DFT results

GLLB-SC predicts that SrCaZnP2 (Cmc21) has a theoretical band gap of 1.96 eV.
PBEsol+DMFT predicts that ordered V3Te0.5Se0.5 (R-3, no. 148) has a theoretical band gap of 0.00 eV.
r2SCAN meta-GGA predicts that O1 Se1 Si1 (P3_1, no. 144) has a bulk modulus of 48 GPa.
LMBJ predicts that α-dimagnesium tricarbide (+1% biaxial strain parallel to (001)) has a mean electron effective mass of 0.52 electron masses.
r2SCAN meta-GGA predicts that SnHg2Cd3Se6 (C2) has a volume of 23.8 Å³ per atom.
HSE06 hybrid DFT predicts that ordered Ta0.25Nb0.75B (Pm-3m, no. 221) has a volume of 12.0 Å³ per atom.
WC gives Ba1 K2 O4 Pt1 (I-4m2, no. 119) a volume of 17.1 Å³ per atom.
DFT (PBEsol) gives Ba1 O3 Sr3 (Ima2, no. 46) a volume of 27.0 Å³ per atom.
HSE06 hybrid DFT gives Ac2O3 (P-3m1) (-3% biaxial strain in the (0001) plane, other dimensions held) a mean distance to the nearest neighbour of 2.468 Å, a shortest distance from O to its first shell of neighbours of 2.396 Å and a longest distance from O to its first shell of neighbours of 2.755 Å.
r2SCAN meta-GGA gives ordered Cd0.5Zn0.5SnO2 (Cmmm, no. 65) a density of states within about 0.2 eV of the Fermi level of 0.061 states/eV per atom.
PBEsol+D3 predicts that As4 Pb1 S8 (F-43m, no. 216) (P = 4.5 GPa) has a volume of 20.9 Å³ per atom.
WC gives Cu2MnSiS3Se (Cm) (at 2.5 GPa) a net magnetic moment of 0.62 μB per atom.
mBEEF gives Br4 Pb1 Tl2 (C2/m, no. 12) (uniaxially strained by -2.4% along [100]) a theoretical smallest direct gap of 2.717 eV.
r2SCAN meta-GGA gives As1 Ba1 Sb1 (P2_1/m, no. 11) (uniaxially strained by +1% along [001]) a longest distance from Sb to its first shell of neighbours of 2.906 Å and a mean transverse strain of -0.257 %.
HSE06 hybrid DFT gives Ag1 La1 O2 (R-3m, no. 166) a theoretical band gap of 4.26 eV.
r2SCAN+rVV10 gives Sn8TeO7 (Cm) a mean electron effective mass of 0.59 electron masses.